First-principles data

formula  symmetry  system  functional  remark  substitution energy [eV]
orthorhombic Ag2Cu3Pt  Pmmm, no. 47  Cd substitutional on Ag (Cd_Ag), 1/12 substitution  PET-MAD-S 1.6 (machine-learned potential)  -  -0.51
MoNiAs  P-62m  Ge substituting for As (3-fold site), 1 in 9  PET-MAD-S 1.6 (machine-learned potential)  -  0.03
IrRh  R-3m  Cu substituting for Ir, 1 in 16  vdW-DF  doubtful: it includes the strain energy of another functional's geometry  0.14
Zr2Pd9Zn  P4/mmm  Ti substituting for Zr, 1 in 4  r2SCAN+SOC  doubtful: it includes the strain energy of another functional's geometry  0.81
Mg2Si2P3As  C2  Sb substituting for As, 1 in 8  DFT-r2SCAN  -  0.93
hexagonal Ir3Ru  P6_3/mmc, no. 194  Ni substitutional on Ir (Ni_Ir), 1/18 substitution  MACE-MPA-0 (machine-learned potential)  -  0.11
trigonal Ge4SeSn2Te5  P3m1, no. 156  Sb substitutional on Sn (Sb_Sn) (3-fold site), 1/6 substitution  PET-OMAD-S (machine-learned potential)  -  0.63
cubic Au3Cu  Pm-3m, no. 221  Sc substitutional on Au (Sc_Au), 1/24 substitution  DFT-HSE06  -  -1.84
ramsdellite titanium(IV) oxide  Pnma, no. 62  Ce substitutional on Ti (Ce_Ti), 1/8 substitution  r2SCAN+D3(BJ)-ATM  -  0.37
monoclinic O12TaTi5  C2/m, no. 12  N substitutional on O (N_O) (site 2 of 5), 1/24 substitution  DFT-PBEsol  -  3.01
AgCu2  P-3m1  Cd substituting for Ag, 1 in 9  DFT-r2SCAN  -  -0.03
stannite copper cadmium germanium selenide  -  Mo substitutional on Ge (Mo_Ge), 1/5 substitution  PET-OMat-S (machine-learned potential)  -  1.05
triclinic ordered Cd0.6Hg0.2Zn0.2S  P1, no. 1  Ga substitutional on Cd (Ga_Cd) (site 1 of 3), 1/9 substitution  rev-vdW-DF2  doubtful: it includes the strain energy of another functional's geometry  0.42
monoclinic MnO4Ti  P2_1/c, no. 14  P substitutional on O (P_O) (next to 1 Mn and 2 Ti), 1/24 substitution  DFT-PBEsol  doubtful: the cell isn't fully relaxed  4.08
Ge3Si5C6  P1  N substituting for C (site 6 of 6), 1 in 12  DFT-PBEsol  doubtful  -0.42
WAl5  P6322  Pt substituting for Al (site 3 of 3), 1 in 30  r2SCAN+SOC  doubtful: it includes the strain energy of another functional's geometry  -1.16
monoclinic AuCsTe2Zn  C2/m, no. 12  Ga substitutional on Zn (Ga_Zn), 1/6 substitution  DFT-PBEsol  -  0.72
rhombohedral Cl6SnZr  R-3, no. 148  Ag substitutional on Sn (Ag_Sn), 1/4 substitution  PET-OMat-S (machine-learned potential)  -  1.84
A15 AuTa3  -  Nb substitutional on Ta (Nb_Ta), 1/24 substitution  DFT-HSE06  doubtful: it includes the strain energy of another functional's geometry  -0.12
tetragonal Ag2GaS4Sc  I-4, no. 82  Zn substitutional on Ga (Zn_Ga), 1/5 substitution  DFT-r2SCAN  -  1.23
Pb3O4  Pbam  In substituting for Pb (site 1 of 2), 1 in 12  DFT-HSE06  doubtful: it includes the strain energy of another functional's geometry  -0.44
cubic AlNbRu2  Fm-3m, no. 225  Cr substitutional on Al (Cr_Al), 1/8 substitution  DFT-PBEsol  -  2.62
tetragonal Ga4PtRu2  I4/mmm, no. 139  Ir substitutional on Pt (Ir_Pt), 1/4 substitution  DFT (LDA)  doubtful: it includes the strain energy of another functional's geometry  0.11
rhombohedral Ba2BiO6Ta  -  C substitutional on O (C_O), 1/18 substitution  DFT-r2SCAN  -  7.80
A15 niobium-three-tin  -  Sb substitutional on Sn (Sb_Sn), 1/8 substitution  DFT-PBEsol  -  -0.47
tetragonal GeRh2SiSr  I4mm, no. 107  Pb substitutional on Ge (Pb_Ge), 1/5 substitution  DFT-PBEsol  -  1.47
tetragonal Nb5Te4  I4/m, no. 87  Mo substitutional on Nb (Mo_Nb) (12-fold site), 1/15 substitution  DFT-r2SCAN  doubtful: a reported test of magnetic order or of stability may not show what is said of it  -0.29
orthorhombic GeLa4Te3  Cmmm, no. 65  Se substitutional on Te (Se_Te) (site 2 of 2), 1/12 substitution  r2SCAN+SOC  doubtful: it includes the strain energy of another functional's geometry  -0.82
monoclinic ordered In0.875Ga0.125As  P2, no. 3  Ge substitutional on As (Ge_As) (site 4 of 4), 1/16 substitution  DFT-r2SCAN  -  1.35
β-Li3PO4  Pmn21  N substituting for O (site 3 of 3), 1 in 16  DFT-HSE06  -  5.60
RuAl2  Fddd  Pb substituting for Ru, 1 in 8  vdW-DF-cx  doubtful: it includes the strain energy of another functional's geometry  5.96
tetragonal BiIn4Te2  I4_1/amd, no. 141  P substitutional on Te (P_Te), 1/8 substitution  OFR2  -  0.66